With r2SCAN, we obtain for Tl3CdNp2O9 in P-3m1 a density-of-states mass of conduction electrons of 12 mₑ, an effective density of states in the conduction band at room temperature of 1.1e+21 per cm³, a spacing of the two lowest conduction bands in the spin channel of the CBM of 0.74 eV, an opposite-spin CB edge relative to the overall CB minimum of 0.04 eV, a hole mass of 1.7 mₑ and a valence band DOS mass of 2.9 mₑ. With r2SCAN+rVV10, we obtain for the francium manganese telluride Fr₂MnTe₂ in Ibam, No. 72 a density-of-states mass of conduction electrons of 0.30 mₑ, an effective density of states in the conduction band at room temperature of 4.1e+18 per cm³, a spacing of the two lowest conduction bands in the spin channel of the CBM of 0.38 eV, a hole mass of 4.4 mₑ, a valence band DOS mass of 6.1 mₑ and an effective valence band density of states (300 K) of 3.7e+20 per cm³. With r2SCAN, we obtain for the thallium palladium fluoride TlPdF₃ in Pm3̄m, No. 221 a density-of-states mass of conduction electrons of 2.3 mₑ, an effective density of states in the conduction band at room temperature of 8.5e+19 per cm³, a spacing of the two lowest conduction bands in the spin channel of the CBM of 0.88 eV, a hole mass of 0.97 mₑ, a valence band DOS mass of 9.7 mₑ and an effective valence band density of states (300 K) of 7.5e+20 per cm³. With r2SCAN+rVV10, we obtain for cubic potassium hexachlorostannate(IV) in Fm3̄m, No. 225 a density-of-states mass of conduction electrons of 0.46 mₑ, an effective density of states in the conduction band at room temperature of 7.7e+18 per cm³, a gap to the next-higher conduction band of 3.28 eV, a hole mass of 1.9 mₑ, a valence band DOS mass of 7.3 mₑ and an effective valence band density of states (300 K) of 5e+20 per cm³. With r2SCAN, we obtain for RbAg5S3 in P-62c a density-of-states mass of conduction electrons of 0.19 mₑ, an effective density of states in the conduction band at room temperature of 2e+18 per cm³, a gap to the next-higher conduction band of 0.70 eV, a hole mass of 1.2 mₑ, a valence band DOS mass of 2.0 mₑ and an effective valence band density of states (300 K) of 7.2e+19 per cm³. Calculations on the potassium magnesium iridium chloride KMgIrCl₆ in P3̄1c, No. 163 with r2SCAN+rVV10 yield a density-of-states mass of conduction electrons of 22 mₑ, an effective density of states in the conduction band at room temperature of 2.5e+21 per cm³, a gap to the next-higher conduction band of 0.00 eV, a hole mass of 8.0 mₑ, a valence band DOS mass of 16 mₑ and an effective valence band density of states (300 K) of 1.6e+21 per cm³. Calculations on the cesium calcium neptunium bromide CsCaNpBr₆ in P3̄1c, No. 163 with r2SCAN+rVV10 yield a density-of-states mass of conduction electrons of 16 mₑ, an effective density of states in the conduction band at room temperature of 1.6e+21 per cm³, a spacing of the two lowest conduction bands in the spin channel of the CBM of 0.00 eV, an opposite-spin CB edge relative to the overall CB minimum of 0.79 eV, a valence band DOS mass of 11 mₑ and an effective valence band density of states (300 K) of 8.7e+20 per cm³. Calculations on Pu(BH₄)₃ in Fm3̄c, No. 226 with r2SCAN yield a density-of-states mass of conduction electrons of 19 mₑ, an effective density of states in the conduction band at room temperature of 2e+21 per cm³, a spacing of the two lowest conduction bands in the spin channel of the CBM of 0.00 eV, a hole mass of 6.6 mₑ, a valence band DOS mass of 11 mₑ and an effective valence band density of states (300 K) of 9.4e+20 per cm³.